DFT results

Compound, Space group, System, Method, Volume [Å³ per atom]
orthorhombic Mo1 Nb1 Re1 Se8 W1, "Pmm2, #25", -, HSE06+D3(BJ), 18.7
cubic Ca1 O6 Pb2 Ti1, "F-43m, #216", -, OFR2, 13.2
Ir2Pd2CoNi3Si4, Fmm2, Fmm2 order, DFT (r2SCAN), 12.3
orthorhombic Ag2 Tl1, "Cmcm, #63", -, DFT (PBEsol), 19.5
rhombohedral Ni3 Pd1 Sc4, "R-3m, #166", -, SOGGA, 15.8
tetragonal K2 N6 Ta1 Zr1, "P4/mmm, #123", "ordered, space group P4/mmm, 67% unlike pairs", PET-MAD-S 1.6 (machine-learned potential), 14.9
monoclinic Co5 Mo1 Ru1 W1, "C2, #5", [010] axis strained uniaxially by -2.4%, hybrid DFT (HSE06), 11.4
tetragonal ordered Zr0.5Ti0.5O2, "I4_1md, #109", -, PBEsol+U, 11.6
hexagonal Ga1 Ge2 Ru3, "P6/mmm, #191", "ordered, space group P6/mmm, 30% unlike pairs", DFT (r2SCAN), 16.7
cubic potassium hexafluoroaluminate, -, -, DFT (PBEsol), 15.7
orthorhombic In1 N3 Sc1 Y1, "Imm2, #44", [001] axis strained uniaxially by +0.75%, MS2, 12.9
orthorhombic Ba1 Ga2 Pb1 Zn1, "Imm2, #44", -, rMS-RPBEl, 25.5